Computed values

* adsorbate-free Ge(100) with buckled Ge-Ge dimers in a p(2×2) arrangement, surface Ge atom (bonded to 3 Ge, and to Pt of the adsorbate; 0.4 Å below the adsorbate-free surface's top heavy atom) beside reacted Pt(MeCp)Me3 (split into C8H13Pt (on Ge) and CH3 (on Ge)), adsorbed at a surface density of 0.78 × 10¹⁴ per cm²: r²SCAN ΔSCF on r²SCAN+rVV10 geometries (remark: its lab check passed, but had no case like this; a 3p hole stands in for the 3d one; other products may be lower) binding energy Eb of the germanium 3d5/2 level with respect to the vacuum level of the surface without adsorbates (calibrated to one measured line) 33.88 eV, germanium 3d5/2 core-electron binding energy shift (ΔCEBE) from the same level in the substrate 0.08 eV, initial-state component of the Ge 3d5/2 binding energy shift with respect to the substrate line 0.05 eV, final-state (screening) contribution to the Ge 3d5/2 binding energy shift from the substrate line 0.03 eV